Computed values

Crystal & System & Method & Remark & Result \\
\hline
gas-phase dissociation Si(allyl)(OMe)3⁺ (rearranged) → Si(allyl)(OMe)2⁺ (rearranged) + OCH3 & - & ωB97M-V//ωB97X-D3(BJ) & not checked against measurements & dissociation energy at 0 K 2.77 eV \\
w-Al0.67Sc0.33N with 8.33% P on the anion sublattice & stress-free, single Al32Sc16P4N44 special quasirandom structure, lowest-barrier path found without constraints for polarization reversal in 48 formula units & LDA & not checked against measurements & polarization reversal barrier 57.4 meV per formula unit \\
N2 substituting for S in freestanding monolayer 2H-WS2 & - & r2SCAN+rVV10 & the same atoms are lower as another defect; a lower bound, as the guest's own compounds aren't counted; not checked against measurements & energy of formation when neutral, tungsten-rich, taking nitrogen from N2 gas 2.06 eV; energy of formation when neutral, sulfur-rich, taking nitrogen from N2 gas 3.34 eV \\
β-Si3N4(0001) with 6.0 NH2 and 6.0 NH per nm² & surface Si atom (bonded to 3 N, and to N of the adsorbate; 1.4 Å below the adsorbate-free surface's top heavy atom) beside reacted NH (turned into H3N2 (with NH2 from the slab, on Si)), coverage 0.67 per nm² & r2SCAN ΔSCF on r2SCAN+rVV10 geometries & its lab check passed, but had no case like this; other products may be lower & binding energy Eb of the silicon 2p3/2 level with respect to the vacuum level of the surface without adsorbates (calibrated to one measured line) 104.72 eV; Si 2p3/2 binding energy shift relative to the substrate peak 0.05 eV; Si 2p3/2 BE shift from the substrate line (initial-state part only) -0.15 eV; ΔBE_final(Si 2p3/2) vs. substrate peak 0.20 eV \\
amorphous In-Ga-Zn oxide (In:Ga:Zn = 1:3:6) & Ga atom (with a share of the trapped electrons; neighbours O at 1.82, 1.90 and 1.91 Å; nearest metal Ga at 2.35 Å; 6.42 Å from the defect) at interstitial H (charge -1; as a hydroxyl; nearest metals Zn at 2.3 Å, Zn at 2.4 Å, Ga at 2.4 Å, Zn at 2.7 Å and Zn at 2.9 Å) & r²SCAN & a learned potential made the glass; metals trap two of the electrons, and in HSE06 such forms are almost never as stable as charge +1 & gain ΔNs in sphere-integrated s-state occupation, referenced to the same atom in the defect-free system 0.10 \\
wurtzite-structure AlN containing 4.17 at.% calcium and 4.17 at.% titanium relative to total cations & no applied stress, one SQS realization with cell contents Al44Ca2Ti2N48 & r2SCAN+rVV10 & - & calculated density 3.297 g cm⁻³; effective frequency of polar phonons polarized perpendicular to c 653 1/cm; effective frequency of polar phonons polarised along c 589 1/cm \\
adsorbed CF4 on bare Mo(110) & associative (non-dissociative) adsorption at 0.89 nm⁻² & r2SCAN+rVV10 & - & substrate deformation energy E_def,sub 0.00 eV; distortion energy of the adsorbate, E_dist,ads 0.00 eV; interaction energy (E_int) of the distorted fragments, adsorbate and surface -0.21 eV; nonlocal dispersion component of E_ads -0.17 eV; change in zero-point energy upon adsorption 0.01 eV; top harmonic vibrational wavenumber of the adsorbate 1244 1/cm \\
transition state in the aqueous cleavage of the In-N bond of InCl2(H2O)-NH2 (a cluster model of InN) by water & 3 further explicit waters, in pure water, hydrolysis; at this point: In-N breaks & ωB97M-V/SMD//B3LYP-D4 & - & WBI(In–N_leaving) 0.10; IAO partial charge of the central In 1.33 e; IAO charge on the leaving N -0.84 e \\
[1-10] symmetric tilt Σ51(551) GB in face-centred cubic Ir & - & r²SCAN & - & radius of the largest empty sphere, measured to the nearest atom center 2.08 Å \\
Cu2O(100) with bridging OH at an areal density of 5.6/nm², standing in for copper's native oxide & reaction O-H* + Ru(tmm)(CO)3 → O-Ru(CO)3(tmm·H)* (Ru(tmm)(CO)3 = tricarbonyl(trimethylenemethane)ruthenium) at a full inhibitor layer of aniline (bound by aniline + OH* → C6H6N* + H2O; 4.2 per nm²), 1.43 nm² supercell, gas pressure 10 Pa & transition-state theory on optB88-vdW//r2SCAN+rVV10 & not checked against measurements; from a constrained structure, not a true saddle; with estimated vibrations & Arrhenius Ea of the reaction from the adsorbed state at 250 °C 4.17 eV; base-10 logarithm of the unimolecular rate constant from the adsorbed state in s⁻¹ at 250 °C -27.3; log10 γ (γ = reaction probability per collision) at 250 °C -39.7 \\
monoclinic ZrO2 & substitutional Ga on the Zr site, [defect] = 1×10²⁰ cm⁻³, q = -1, ignoring scattering from mobile carriers & r2SCAN + T-matrix and Boltzmann transport & this method missed its lab check on dopants that give free carriers; the host's anharmonic force constants fit less well than usual & mean inverse phonon lifetime at 1.5 THz from the defect mass difference alone 0.028 ns⁻¹; mean inverse phonon lifetime at 2 THz from the defect mass difference alone 0.091 ns⁻¹; mean inverse phonon lifetime at 3 THz from the defect mass difference alone 0.63 ns⁻¹; mean inverse phonon lifetime at 4 THz from the defect mass difference alone 2.3 ns⁻¹; mean inverse phonon lifetime at 6 THz from the defect mass difference alone 7.7 ns⁻¹; mean inverse phonon lifetime at 8 THz from the defect mass difference alone 8.5 ns⁻¹ \\
gaseous AlH(OMe)2⁻ & doublet, anion of: hydridodimethoxoaluminium & ωB97X-D3(BJ) & the ion is at best metastable & distance between the central Al atom and a coordinating H atom 1.621 Å; distance between the central Al atom and a coordinating O atom 1.771 Å; θ_min(H–Al–O) 108 °; largest ∠H–Al–O 109 °; ∠O–Al–O 112 ° \\